At the DFT-r2SCAN level, an O atom (bonded to 2 In and 1 Zn at 1.89 to 2.19 Å) in InGaZnO₄ in the amorphous state (defect-free, quenched sample 6) (remark: such values missed their lab check; a learned potential made the glass) shows a quadrupole coupling C_Q of ¹⁷O of 5.69 MHz and a field-gradient asymmetry η of 0.35. At the DFT-r2SCAN level, a Ga atom (neighbours O at 1.86, 1.90, 1.92, 2.03 and 2.05 Å; nearest metal Zn at 2.70 Å; 3.94 Å from the defect) at interstitial H (charge +1; as a hydroxyl; nearest metals Zn at 2.5 Å, In at 2.7 Å, In at 2.7 Å, In at 2.7 Å and Zn at 2.9 Å) in a-In–Ga–Zn–O with cation ratio In:Ga:Zn = 2:1:3 (remark: such values missed their lab check; a learned potential made the glass; includes a lasting rearrangement of the glass) shows a quadrupole coupling C_Q of ⁷¹Ga of -26.1 MHz and a field-gradient asymmetry η of 0.45. At the r2SCAN+rVV10 level, a free-standing (111) slab of polar orthorhombic (Pca21) HfO₂ with 5 cation layers (polar axis c, with 1 × (O²⁻ added on the positive face and O²⁻ taken off on the negative face) per 45 Å² cell) (remark: not checked against measurements; the k-mesh can miss a band edge) shows an ionisation energy (polarization's positive face) of 6.38 eV, an ionisation energy (polarization's negative face) of 5.53 eV, an electron affinity (polarization's positive face) of 2.72 eV, an electron affinity (polarization's negative face) of 1.87 eV and a theoretical band gap (counting any surface states) of 3.65 eV. At the r2SCAN+rVV10 level, Au adatom on freestanding 1T-PtSe₂ (monolayer) with an isolated Pt vacancy (where it lands from above, in a periodic sheet of 47 atoms) (remark: the spin state depends on the k-mesh) shows a highest filled level relative to the vacuum (on the atom's side) of -5.19 eV and a lowest empty level relative to the vacuum (on the atom's side) of -4.90 eV. According to HSE06 on r2SCAN geometries, a Ga atom (bonded to 5 O; 3.56 Å from the defect) at an O vacancy holding one H (charge +1; as H on metal; the missing O was bonded to 2 In and 2 Zn; nearest metals In at 2.0 Å, Zn at 2.2 Å, In at 2.3 Å, Zn at 2.6 Å and In at 3.4 Å) in a-In–Ga–Zn–O with cation ratio In:Ga:Zn = 4:2:3 (remark: such values missed their lab check; a learned potential made the glass) has a quadrupole coupling C_Q of ⁷¹Ga of 14.4 MHz. According to r2SCAN ΔSCF on r2SCAN+rVV10 geometries, a Cl atom (in Cl3Hf; bonded to Hf) of the adsorbed product of the step O-H* + HfCl4 → O-HfCl3* + HCl on hydroxylated monoclinic ZrO₂ (-111) facet with 4.5 μ-OH groups per nm² (coverage 0.75 per nm²) (remark: its lab check passed, but had no case like this; the product may have lower forms) has a core-level Cl 2p3/2 binding energy (from the vacuum level of the adsorbate-free surface, calibrated to one measured line) of 203.18 eV. According to optB88-vdW//rev-vdW-DF2, an atomic I adlayer on Si-terminated HfSi(210) (b < c < a) (1.07 nm² cell) (remark: not checked against measurements) has a mean formation energy per adsorbate (0.9 per nm², against I2(g)) of -1.88 eV, a mean formation energy per adsorbate (1.9 per nm², against I2(g)) of -1.88 eV, a mean formation energy per adsorbate (2.8 per nm², against I2(g)) of -1.83 eV, a mean formation energy per adsorbate (3.7 per nm², against I2(g)) of -1.84 eV, a mean formation energy per adsorbate (4.7 per nm², against I2(g)) of -1.78 eV and a mean formation energy per adsorbate (5.6 per nm², against I2(g)) of -1.74 eV. According to harmonic transition-state theory on RPBE//rev-vdW-DF2, the reaction MoO2(acac)2* + H* → MoO2(acac)* + Hacac* on Mo(110) precovered with 9.1 H per nm² (1.75 nm² cell, Hacac: acetylacetone (enol), acac: acetylacetonate) (remark: the barrier may be too high, as the path starts above the reactants' lowest state; the barrier may be too low, as DFT didn't follow the whole path; a lower path may have been missed; DFT didn't follow the whole path; may be too fast, as any rise to the separated fragments isn't counted) has a log10 of the forward rate constant in s⁻¹ (200 °C, per site at unit coverages) of -13.6, a log10 of the forward rate constant in s⁻¹ (300 °C, per site at unit coverages) of -9.1 and a log10 of the forward rate constant in s⁻¹ (400 °C, per site at unit coverages) of -5.9. At the DFT-r2SCAN level, Co impurity at the Sigma 3 (111) symmetric tilt boundary about [1-10] in bcc W (substituting on the most open W site, one solute atom per 0.70 nm²) (remark: this method missed its lab check) shows a segregation energy from a substitutional site in bulk W (negative if bound) of 0.08 eV. At the transition-state theory on r2SCAN+rVV10 level, tricarbonyl(trimethylenemethane)ruthenium adsorbed on a full inhibitor layer of (dimethylamino)trimethylsilane (bound by SiMe3(NMe2) → SiC5H14N* + ½ H2; 1.8 per nm²), less one molecule per cell, on Pt (111), bare (1.67 nm² cell, gas at 10 Pa) (remark: not checked against measurements; with estimated vibrations) shows a log10 of the equilibrium fractional coverage by the intact molecule, ignoring reactions (250 °C) of 0.0. According to DD-r2SCAN, B(Al)–Nᵢ in aluminum nitride (AlN) (in its lowest form at each charge) (remark: not checked against measurements) has a lowest principal value of the elastic dipole (positive if it expands the crystal) (charge -1, Fermi level at the valence band top) of -8.4 eV, a middle principal value of the elastic dipole (positive if it expands the crystal) (charge -1, Fermi level at the valence band top) of -2.0 eV and a highest principal value of the elastic dipole (positive if it expands the crystal) (charge -1, Fermi level at the valence band top) of 14.4 eV. At the CCSD(T)//ωB97X-D3(BJ) level, the gas-phase ion-pair formation e⁻ + Al(vinyl) → Al⁺ + C2H3⁻ + e⁻ (remark: not checked against measurements) shows a thermochemical threshold energy at 0 K of 8.72 eV. According to ωB97M-V without VV10//ωB97X-D3(BJ), gaseous LaMe (name: methyllanthanum) has a dipole moment of 1.34 D. According to ωB97M-V//PBE0-D3(BJ), the gas-phase reaction MoF5(OH) → MoF5 + OH (remark: not checked against measurements) has a bond dissociation enthalpy at 298 K of 262.0 kJ/mol, a Gibbs energy of reaction at 298 K and 1 bar of 213 kJ/mol, a Gibbs energy of reaction at 500 K and 1 bar of 181 kJ/mol and a Gibbs energy of reaction at 700 K and 1 bar of 149 kJ/mol. According to DD-RSH-CAM, Mg(Nb) in trigonal lithium niobate has a distance from the Mg atom to its nearest neighbour, O (charge -3) of 2.03 Å and a displacement of the Mg atom from the lattice site (charge -3) of 0.07 Å. According to r2SCAN+rVV10, one triplet O2 molecule in amorphous SiO₂ with one OH group per six Si atoms (Si₃₆O₇₅H₆ model) (at one cell's bottleneck, in a ring of 10 Si and 10 O atoms, centred 2.28 Å from the nearest atom of the undisturbed glass, closest contact O to O 2.58 Å, at the transition state) (remark: the glass is a bond-switching model; the search can miss sites where the gas takes an electron or reacts) has a harmonic wavenumber of the guest with the glass held still (highest mode) of 1630 cm-1, a harmonic wavenumber of the guest with the glass held still (2nd highest mode) of 250 cm-1, a harmonic wavenumber of the guest with the glass held still (3rd highest mode) of 210 cm-1, a harmonic wavenumber of the guest with the glass held still (4th highest mode) of 90 cm-1 and a harmonic wavenumber of the guest with the glass held still (5th highest mode) of 80 cm-1.